First-principles data

ωB97M-V/SMD//B3LYP-D4 predicts that H₃PO₄ attack on the Si–N bond of Si(SiH₃)₂(NH₂)–NHSiH₃ (SiRN cluster model) in water (3 further explicit waters, etchant at 1 mol/L, associative path) (remark: this method missed its lab check; no saddle was found, so a constrained structure stands in for it) has a relative electronic energy of TS1 (Si–O bond forming, separated reactants = 0) of -51.4 kJ mol⁻¹ and a ΔE(TS3, Si–N cleavage) relative to isolated reactants of -79.4 kJ mol⁻¹.

HSE06 predicts that V_O near the a-La₂O₃/a-HfO₂ interface (1.2 Å into the amorphous La2O3 from interface 1, at a site bonded to 1 Hf + 3 La) (remark: one site in one model; includes a wider rearrangement of the stack; not converged with the cell's size; a lower structure may be missing; this method missed its lab check; includes rebonding) has a vertical trap level ET − EV(a-La₂O₃) for charge +2 → +1 of 4.60 eV, an E_rel (q: +2 → +1, after the vertical transition) of 1.22 eV, a vertical trap level ET − EV(a-La₂O₃) for charge +1 → +2 of 1.93 eV, an E_rel (q: +1 → +2, after the vertical transition) of 1.44 eV and a total mass-weighted displacement, +2/+1 of 31.8 amu^½ Å.

PBEsol ΔSCF on r2SCAN+rVV10 geometries gives a C atom (in a molecule with no bond to the surface; bonded to 2 H and 2 C; one of 2 alike) of intact adsorbed butanal on hydroxyl-terminated α-Al₂O₃(0001) at a bridging OH coverage of 15.3 nm⁻² (coverage 0.73 per nm²) (remark: not checked against measurements) a core-level C 1s binding-energy shift (relative to C bonded to 2 H and 2 C in gaseous butanal, a mean over 2 such atoms) of -1.15 eV.

r2SCAN predicts that an H atom (neighbours Zn at 1.79 Å (which has 4 O), In at 2.03 Å (4 O); nearest O at 2.67 and 2.70 Å) at an O vacancy with one H 2.6 Å away (charge 0; as H on metal; the missing O was bonded to 3 In; the metals nearest to the vacant site are In at 2.0 Å, In at 2.1 Å, In at 2.3 Å, Zn at 3.3 Å and Zn at 3.3 Å) in amorphous In-Zn oxide (In:Zn = 5:1) (remark: a learned potential made the glass; it may ionize in a larger cell; this form is never the stable one in HSE06) has an integrated s spin density within the atom's PAW sphere of 0.010 electrons.

PBEsol on rescaled r2SCAN geometries predicts that F in an interstitial position in cubic vanadium (V) (Im3̄m) (most stable site, F next to 6 V, F taken from HF with release of H2) (remark: not checked against measurements; run without spin, though r2SCAN would give the crystal moments) has an E_sol (no ZPE) of 0.76 eV and an energy of dissolution (r2SCAN ZPVE included) of 0.71 eV.

r2SCAN+rVV10 gives a ferroelectric o-phase (Pca21) Hf₀.₅Zr₀.₅O₂ (001) layer between two grounded Ti-terminated TiN (111) contacts (8 cation planes thick, ordered alloy, rock-salt TiN strained to fit the film, abrupt single-domain model, polarization counted from cubic fluorite, with 1/2 O added and 1/2 H added for each outermost cation at its top interface, polarized away from the top interface, planes counted from the interface that the polarization points away from) (remark: not checked against measurements; the film became distorted at an interface) a polar cation–anion off-centring along the film normal in cation layer 1 of 0.29 Å, a polar cation–anion off-centring along the film normal in cation layer 2 of 0.26 Å, a polar cation–anion off-centring along the film normal in cation layer 3 of 0.27 Å, a polar cation–anion off-centring along the film normal in cation layer 4 of 0.27 Å, a polar cation–anion off-centring along the film normal in cation layer 5 of 0.27 Å and a polar cation–anion off-centring along the film normal in cation layer 6 of 0.27 Å.

r2SCAN+rVV10 predicts that the band of the rock of CH3 bonded to Mo and Si (the lower in wavenumber of 2 such; 3 modes per cell) at the reacting site before the step F* + SiMe3* → SiMe3F (earlier: SiMe3F dissociates at its bond to F) on bare (110)-oriented Mo (1.1 nm² cell) has a proportion of the band due to the named motion of 80 %.

r2SCAN with semicore states gives an In atom (bonded to 6 O at 2.09 to 2.40 Å) in amorphous In-Zn oxide (In:Zn = 2:1) (defect-free, quenched sample 6) (remark: such values missed their lab check, which had only other elements; a learned potential made the glass) an indium-115 quadrupolar coupling C_Q of -280 MHz.